Calculated properties

BaCaPt (P4/nmm)
functional: r2SCAN+rVV10
ρ: 6.73 g cm⁻³
energy above the convex hull of competing phases: 34 meV per atom
cohesion energy: 4.21 eV/atom
D(E_F): 0.41 per eV per atom